NbPt2(110) surface (space group I4/mmm), film thickness 9.6 Å by DFT (PBEsol) -> density of states within about 0.2 eV of the Fermi level 0.613 states/eV per atom
LaY4In5 (space group P4/mmm) by r²SCAN+SOC -> density of states within about 0.4 eV of the Fermi level 0.548 states/eV per atom
La4AgZn3 (space group P4/mmm), Sc_La (next to 4 Ag, 6 La and 4 Zn), 1 out of 16 by r²SCAN+SOC (remark: doubtful: it includes the strain energy of another functional's geometry) -> substitution energy 0.1 eV
ordered PtSe1.8Te0.2 (space group P1), Bi_Pt (site 5 of 5), 1 out of 10 by DFT-LDA -> density of states within about 0.4 eV of the Fermi level 0.271 states/eV per atom
Pb4SnSSe4 (space group R3m), As substituting for S, 1 in 4 by DFT-LDA (remark: doubtful: it includes the strain energy of another functional's geometry) -> substitution energy 1.3 eV
β-PbO2 (space group P42/mnm), Mg substituting for Pb, 1 in 8 by DFT (PBEsol) -> net spin moment of the cell 1.986 μB, largest spin moment on one atom 0.256 μB
MgMn2F6(0001) surface (space group R-3), film thickness 5.1 Å by HSE12 -> net moment 1.1 μB per atom
ordered Ba0.8Sr0.2Au(110) surface (space group P4/mmm), film thickness 5.5 Å by r2SCAN meta-GGA -> surface energy 0.5 J/m²